FeAl (P6/mmm) by r2SCAN -> magnetic moment per atom 0.00 Bohr magnetons per atom
La2MgMnNi8 (I-42d) by r2SCAN -> magnetic moment per atom 0.54 Bohr magnetons per atom
SnBiAsTe (P3m1) by r2SCAN+rVV10 -> magnetic moment per atom 0.00 Bohr magnetons per atom
Rb2ICl (Fm-3m) by r2SCAN+rVV10 -> magnetic moment per atom 0.00 Bohr magnetons per atom
BiPdO2I (Cmcm) by r2SCAN+rVV10 -> magnetic moment per atom 0.00 Bohr magnetons per atom
LiMnPd2O4 (Cccm) by r2SCAN+U -> magnetic moment per atom 0.00 Bohr magnetons per atom
LiMnSb (P4/nmm) by r2SCAN -> magnetic moment per atom 0.00 Bohr magnetons per atom
NaLi3Pt2Bi2 (Amm2) by r2SCAN -> magnetic moment per atom 0.00 Bohr magnetons per atom
NiCoTe2 (P-3m1) by PBE -> magnetic moment per atom 0.00 Bohr magnetons per atom
SrPtSi (P-6m2) by r2SCAN -> magnetic moment per atom 0.00 Bohr magnetons per atom
LiBiO2 (Ibam) by PBE -> magnetic moment per atom 0.00 Bohr magnetons per atom
ThGe (Fm-3m) by r2SCAN -> magnetic moment per atom 0.00 Bohr magnetons per atom